Simulation summary

[HSE06 hybrid DFT] alpha-quartz SiO2 (space group P3221), F substituting for O complexed with Zr substituting for Si, charge 0, spin 1/2, about C1 symmetry, nucleus: Zr with 3 O at 1.92 to 1.95 Å and 1 F at 2.24 Å, part of the defect and with the most spin (remark: hardly checked against measurements for such a metal; this charge is never the stable one; much of the isotropic part may be the PAW potential's error; the isotropic part is numerically unsure by about 3 MHz; the orbital term is left out, and may be large; the isotropic part lacks core polarization): principal ⁹¹Zr hyperfine value (smallest in size) = -324 MHz, principal ⁹¹Zr hyperfine value (middle in size) = -332 MHz, principal ⁹¹Zr hyperfine value (largest in size) = -375 MHz
[HISS + one-dimensional multiphonon theory with HSE06 coupling] monoclinic HfO2, Sc substituting for Hf complexed with Cu in an interstitial position, net spin 1 μB at charge +1 and 0 μB at charge 0 (remark: other routes probably dominate; depends on where the coupling is taken; such values missed their lab check badly, and real capture can be far faster): direct multiphonon capture cross-section at 300 K (electron capture at charge +1) = 3.8e-21 cm²
[r2SCAN on HSE06 geometries] m-ZrO2, Al substituting for Zr complexed with Al substituting for Zr, charge -1, spin 1/2, about C1 symmetry, nucleus: Zr with 7 O at 2.03 to 2.33 Å, 2.22 Å from the atom with the most spin (remark: this charge is never the stable one): quadrupole coupling eQVzz/h of ⁹¹Zr = 34.7 MHz, net spin on the atom (in its Voronoi cell) = -0.007 electrons
[LAK with a full core hole on r2SCAN geometries] amorphous InGaZnO4 of low density (5.53 g/cm³), hydroxyl's O at interstitial H (charge +1) (remark: such values missed their lab check; a learned potential made the glass; some sites aren't minima in HSE06; some sites include a lasting rearrangement of the glass): shift of the centroid of the O K-edge absorption (relative to the same atom without the defect, mean over 37 sites) = 0.88 eV, shift of the centroid of the O K-edge absorption (relative to the same atom without the defect, lowest of 37 sites) = 0.45 eV, shift of the centroid of the O K-edge absorption (relative to the same atom without the defect, highest of 37 sites) = 1.33 eV, scatter (1σ) of the shift of the centroid of the O K-edge absorption (over 37 sites) = 0.21 eV, shift of the centroid of the O K-edge absorption (relative to the same atom without the defect, mean over the 7 sites where it's bonded to 1 Ga and 2 Zn) = 0.73 eV, shift of the centroid of the O K-edge absorption (relative to the same atom without the defect, mean over the 6 sites where it's bonded to 2 In) = 0.92 eV
[HSE06 hybrid DFT] alpha-Al2O3 (space group R-3c), Ga on Al's site next to Ga on Al's site, charge -1, spin 1/2, about C1 symmetry, nucleus: Ga with 6 O at 1.86 to 2.12 Å, part of the defect, 2.85 Å from the atom with the most spin (remark: this charge is never the stable one; the isotropic part lacks core polarization): principal ⁶⁹Ga hyperfine value (smallest in size) = 28.1 MHz, principal ⁶⁹Ga hyperfine value (middle in size) = 28.5 MHz, principal ⁶⁹Ga hyperfine value (largest in size) = 29.0 MHz
[r2SCAN meta-GGA] RhAl (space group Pm-3m), Ru on Rh's site, rich limits set by the pure elements or spontaneous vacancies, ignoring other compounds (remark: not checked against measurements): solution energy (Rh-rich, Ru from bulk Ru) = 0.10 eV, solution energy (Al-rich, Ru from bulk Ru) = -1.68 eV
[r2SCAN meta-GGA] amorphous Ga-Zn-O with Ga:Zn = 2:1, Ga atom (bonded to 4 O; 3.08 Å from the defect) at an O vacancy holding two H (charge 0; as two H on metals; the missing O was bonded to 2 Ga and 2 Zn; nearest metals Zn at 1.7 Å, Ga at 2.0 Å, Ga at 2.2 Å, Zn at 2.4 Å and Zn at 3.5 Å) (remark: such values missed their lab check; a learned potential made the glass): quadrupole coupling C_Q of ⁷¹Ga = -9.4 MHz, field-gradient asymmetry η = 0.76
[HSE06//r2SCAN+rVV10] clean (2×2) adatom-reconstructed Si(111) surface, with rest atoms, after uptake of 3.9 Br atoms/nm², 1.53 nm² cell (remark: r2SCAN+rVV10 missed its lab check on level shifts): shift of the vacuum level from the unmodified surface (against the potential deep in the slab) = 0.51 eV
[optB88-vdW//rev-vdW-DF2] CH3OH on Cl-precovered Ru(0001) (5.9 Cl/nm²), 1.02 nm² cell (remark: the same calculation in rev-vdW-DF2 missed its lab check on clean surfaces): adsorption energy (negative if bound) = -1.01 eV, change in adsorption energy from the clean surface (positive if weaker) = -0.22 eV